## RhCo6 (C2/m)
r²SCAN results
formation energy from the elements: 0.00 eV atom⁻¹

## PdGe (F-43m, No. 216)
LAK results
remark: doubtful: it includes the strain energy of another functional's geometry
formation energy from the elements: 0.05 eV atom⁻¹

## PdAu2CuIn2 (P3m1, No. 156)
vdW-DF2 results
remark: doubtful: it includes the strain energy of another functional's geometry
formation energy from the elements: 0.12 eV atom⁻¹

## Sn3Sb2Se6 (P-31m, No. 162)
LDA results
remark: doubtful: it includes the strain energy of another functional's geometry
formation energy from the elements: -0.29 eV atom⁻¹

## MnIr2Ge (Fm-3m, No. 225)
TM results
formation energy from the elements: -0.26 eV atom⁻¹

## GeSe (P6_3mc, No. 186)
rev-vdW-DF2 results
formation energy from the elements: -0.09 eV atom⁻¹
lab value: GeSe (Pnma): formation enthalpy = -50.3 kJ/mol (298.15 K, fluorine combustion calorimetry)

## Pb4PtSe2Te3 (I4mm, No. 107)
r²SCAN results
formation energy from the elements: -0.38 eV atom⁻¹

## HfZr2Pt4Ge2Si2 (Immm)
HSE06 results
formation energy from the elements: -1.06 eV atom⁻¹